formula, symmetry, method, result
SnSi3As4S4, P1, PET-OMat-S+D3(BJ) (machine-learned potential), average volume per atom 24 Å^3/atom
Ga3In4P6Sb, R3m, HSE06, calculated band gap 0.4 eV